crystal  space group  case  method  remark  E_vac − E_F [eV]
RuFeP4  P2/m, no. 10  (110) face, 4.9 Å film  r²SCAN  doubtful  4.6
Ni2SeTe2  P-1, no. 2  (001) face, 9.9 Å film  DFT-LDA  -  4.8
PdGa3  -  thin (100)-oriented layer, about 8 Å thick, with Cd for the outermost Ga  HSE  -  4.1
Rb2PdPtO4  Amm2, no. 38  (010) face, 12.1 Å film  HSE  -  4.0